First-principles data

Compound, Space group, Functional, Calculated energy gap [eV]
Cs2LiIrCl6, "P-3m1, No. 164", HSE06, 3.56